Calculated properties

We ran mBEEF on a S-on-Cl substitution (2-fold site) in tetragonal KMnCl3 (potassium manganese chloride) in I4/mcm, No. 140 (1 in 24) and found that its total spin magnetic moment of the cell is 0.999 μB and its highest spin magnetic moment among all atomic sites is 4.537 μB.